Simulation summary

- D022 vanadium trialuminide, n-type carriers: r2SCAN with spin–orbit coupling (remark: The undoped crystal's own electrons and holes change the coefficient by 10 μV/K or more up to 10²⁰ per cm³ at 300 K, up to 10²¹ at 600 K and up to 10²¹ at 900 K, and the second set's often at heavier doping and lower temperature too. Those values, of which some even have their sign reversed, hang on the overlap, and on giving electrons and holes the same relaxation time. HSE06 gives these bands no gap) Seebeck coefficient at 900 K and a carrier concentration of 1e+18 cm⁻³ 5 μV K⁻¹, Seebeck coefficient at 900 K and a carrier concentration of 1e+19 cm⁻³ 4 μV K⁻¹, Seebeck coefficient at 900 K and a carrier concentration of 1e+20 cm⁻³ -1 μV K⁻¹, Seebeck coefficient at 900 K and a carrier concentration of 1e+21 cm⁻³ -42 μV K⁻¹
- Zr3AlC2 MAX phase (P63/mmc), holes: r2SCAN with spin–orbit coupling (remark: The undoped crystal's own electrons and holes change the coefficient by 10 μV/K or more up to 10²¹ per cm³ at 300 K, up to 10²¹ at 600 K and up to 10²¹ at 900 K, and the second set's often at heavier doping and lower temperature too. Those values hang on the overlap, and on giving electrons and holes the same relaxation time. r2SCAN can close a real gap. HSE06 gives these bands no gap) Seebeck coefficient at 900 K and a carrier concentration of 1e+18 cm⁻³ 14 μV K⁻¹, Seebeck coefficient at 900 K and a carrier concentration of 1e+19 cm⁻³ 14 μV K⁻¹, Seebeck coefficient at 900 K and a carrier concentration of 1e+20 cm⁻³ 15 μV K⁻¹, Seebeck coefficient at 900 K and a carrier concentration of 1e+21 cm⁻³ 16 μV K⁻¹
- tantalum trisulphide (P2₁/m), n-type carriers: HSE06 with spin–orbit coupling Seebeck coefficient at 900 K and a carrier concentration of 1e+18 cm⁻³ -87 μV K⁻¹, Seebeck coefficient at 900 K and a carrier concentration of 1e+19 cm⁻³ -194 μV K⁻¹, Seebeck coefficient at 900 K and a carrier concentration of 1e+20 cm⁻³ -197 μV K⁻¹, Seebeck coefficient at 900 K and a carrier concentration of 1e+21 cm⁻³ -37 μV K⁻¹
- SnTeSe₄ (P2/m), p-type transport: r2SCAN with spin–orbit coupling (remark: The undoped crystal's own electrons and holes change the coefficient by 10 μV/K or more up to 10²⁰ per cm³ at 300 K, up to 10²⁰ at 600 K and up to 10²¹ at 900 K, and the second set's often at heavier doping and lower temperature too. Those values hang on the overlap, and on giving electrons and holes the same relaxation time. r2SCAN can close a real gap. HSE06 gives these bands a gap of 0.22 eV) Seebeck coefficient at 900 K and a carrier concentration of 1e+18 cm⁻³ 39 μV K⁻¹, Seebeck coefficient at 900 K and a carrier concentration of 1e+19 cm⁻³ 47 μV K⁻¹, Seebeck coefficient at 900 K and a carrier concentration of 1e+20 cm⁻³ 109 μV K⁻¹, Seebeck coefficient at 900 K and a carrier concentration of 1e+21 cm⁻³ 138 μV K⁻¹